Calculated properties

- In2TeSe (space group R3m), sheet, 2 layers: HSE06@PBE (remark: doubtful) electron affinity 4.03 eV
- 3R-MoS2 (space group R3m), sheet, 1 layer: PBE+D3(BJ) electron affinity 4.16 eV; vs observed: MoS2 (P63/mmc): electron affinity 4 eV
- YTaO4 (space group P21), (100) surface, 5.1 Å film: DFT (PBE) electron affinity 3.77 eV
- ScAlO3(11-20) surface (space group R3c, #161), t_film = 5.1 Å: DFT (PBEsol) electron affinity 2.83 eV